Simulation summary

Ca₈Sb₄H₂O (space group I4/mmm) / r2SCAN / energy spacing of the two uppermost valence bands: 0.11 eV
neodymium ruthenium oxide (Nd₃RuO₇) (space group Amm2), 99Ru Mössbauer spectrum / r2SCAN / Ru Mössbauer shift δ (w.r.t. Ru metal): 0.03 mm/s / Ru quadrupole coupling constant: 0.64 mm/s / electric field gradient (EFG) V_zz at ruthenium nuclei: 8.22 ×10²¹ V/m² / EFG asymmetry (Ru): 0.07
potassium europium sulfide (KEuS₂) (space group R-3m) / r2SCAN+rVV10 / orbital-resolved DOS at E_F for Eu 5d (eV⁻¹ per Eu atom): 0.035 / orbital-resolved DOS at E_F for Eu 4f (eV⁻¹ per Eu atom): 1.77 / orbital-resolved DOS at E_F for S 3p (eV⁻¹ per S atom): 0.39
CsAg3Cl6 (space group P1) / r2SCAN+rVV10 / electric field gradient (EFG) V_zz at cesium nuclei: 5.42 ×10²¹ V/m² / EFG asymmetry (Cs): 0.58 / magnitude of the Cs quadrupole coupling constant: 0.450 MHz / maximum cesium nuclear quadrupole resonance (NQR) frequency: 0.093 MHz